DFT results

We ran r2SCAN meta-GGA on a N interstitial defect (N<sub>i</sub>) in cubic AlGa<sub>3</sub>P<sub>4</sub> [P-43m, cubic] (an ordered alloy) (remark: this charge state isn't settled) and found that its distance between N and its nearest neighbor P in the +1 charge state is 1.60 Å.

When one impact of a neutral 50 eV Ar atom on molybdenum (110) with 0.5 monolayer of adsorbed oxygen in threefold hollow sites, forming a (2×1) superstructure (incident along the normal, on a line that passes 0.72 Å from O 1.1 Å above the top and 0.97 Å from Mo 0.1 Å below the top, slab at 0 K, depths below the host's highest atom, negative above it) is calculated with r2SCAN molecular dynamics (remark: one trajectory, not a mean), the ΔE<sub>pot</sub>(t = 387.8 fs) is 9.98 eV.

We ran r2SCAN+rVV10//rev-vdW-DF2 on the PH adsorbate on the Al/Ru-terminated RuAl(110) facet (remark: the same calculation in rev-vdW-DF2 missed its lab check; the slab's lower magnetic state isn't used) and found that its formation energy referenced to gas-phase PH<sub>3</sub> and H<sub>2</sub> is -1.91 eV.

We ran PBEsol on r2SCAN geometries on a substitutional Sn impurity at the Ir site (Sn<sub>Ir</sub>) in tetragonal iridium oxide [P4<sub>2</sub>/mnm, tetragonal] (rich limits set by the pure elements or spontaneous vacancies, ignoring other compounds) (remark: not checked against measurements) and found that its heat of solution of bulk tin at the Ir-rich limit is -1.90 eV and its heat of solution of bulk tin at the O-rich limit is -4.55 eV.

When an O atom (bonded to 1 Ga and 2 Zn; 1.81 Å from the defect) at interstitial H (charge +1; as a hydroxyl; nearest metals Zn at 2.3 Å, Ga at 2.6 Å, Ga at 2.7 Å, In at 2.9 Å and Zn at 2.9 Å) in amorphous multicomponent oxide with In, Ga and Zn cations in a mole ratio of 1:1:4 is calculated with r2SCAN meta-GGA (remark: such values missed their lab check; a learned potential made the glass), the electric quadrupole coupling constant C_Q of the O-17 nucleus is 4.25 MHz and the EFG tensor asymmetry is 0.67.

We ran rev-vdW-DF2//r2SCAN+rVV10 on InMe3 adsorbed on Si(100)-(2×1), with one Br on each dimer atom (coverage 0.85 per nm², intact) (remark: not checked against measurements; at best metastable, as a reacted form is lower in r2SCAN+rVV10) and found that its binding energy to the surface (negative if bound) is -0.40 eV.

When a defect pair of a substitutional In impurity at the Hf site and a Cu interstitial defect (In<sub>Hf</sub>–Cu<sub>i</sub>) in monoclinic hafnium oxide (charge +1, spin 1/2, about C1 symmetry, nucleus: Hf with 7 O at 2.05 to 2.22 Å and 1 Cu at 2.58 Å, 2.58 Å from the atom with the most spin) is calculated with r2SCAN on HSE06 geometries, the integrated spin magnetization in the atom's Voronoi volume is -0.006 electrons.

We ran RPBE//rev-vdW-DF2 on the reaction cyclo[CCCHCHCH]* → CHCHCCCH* on Co/Si-terminated CoSi2(110) (remark: the surface itself rearranges; the barrier may be far too high, as the path may not begin at the reactant's lowest pose) and found that its activation barrier relative to the adsorbed reactant is 2.04 eV.